Ti3C2H (space group P-3m1, no. 164); r²SCAN (remark: the magnetic order is undecided); largest atomic magnetic moment: 0.19 μ_B; saturation magnetic polarisation J_s: 0.00 T; abs(P(E_F)): 0.00 %; E(lowest non-FM order) − E(FM): -3 meV per magnetic atom
SiAs4Te8 (space group F-43m, no. 216); r2SCAN+rVV10; density: 5.57 g/cc; decomposition energy ΔE_d (compound minus competing phases): 40 meV/atom; cohesive energy (E_coh): 2.84 eV per atom
(0001)-oriented Ag6AlF12 surface (space group R-3, no. 148); r²SCAN; work function φ: 6.72 eV
Cs2Li3GaO4 (space group Ibam, no. 72); a fit to the RPA's screening (on r2SCAN's bands); screening parameter μ: 1.32 Å⁻¹